Calculated properties

Formula & Symmetry & Functional & Relative energy E$_{rel}$ (reference: P4mm structure) [meV atom⁻¹] \\
\hline
ilmenite-type MgGeO$_{3}$ & R-3 & MACE-MPA-0+D3(BJ) (machine-learned potential) & -297.3 \\
rhombohedral O3 Sr1 Ti1 & R3m & PBEsol+U & 0.000 \\